DFT results

formula; space group; system; functional; remark; surface formation energy [J/m^2]
RbHgBr3; C2/m; (001) surface, 15.3 Å film; DFT-PBEsol; -; 0.1
Co4Ni3 (1 0 0) surface; Immm; 4.9 Å thick film; DFT-r2SCAN; -; 2.5
pyrite-type SiN2 (1 1 0) surface; -; 9.4 Å thick film; DFT-HSE06; -; 4.8
Cu3Si (1 1 1) surface; Pm-3m; 10.4 Å thick film; BEEF-vdW; doubtful: it includes the strain energy of another functional's geometry; 1.0